Simulation summary

At the HSE06-D3(BJ)//r2SCAN+rVV10 level, the reaction O-InMe2* + OH → O-InMe(OH)* + Me (ligand's substitution by a radical; following O-H* + InMe3 → O-InMe2* + CH4; the grafted In is bonded to one O and one OH of the surface) on α-cristobalite SiO2(101) surface with 4.9 single silanol groups/nm² (1.63 nm² supercell) (remark: not checked against measurements; no saddle was found; the barrier from the intact adsorbed state is unknown) shows an effective activation barrier E_eff (maximum height of any state above any preceding state, desorption included) of 0.27 eV.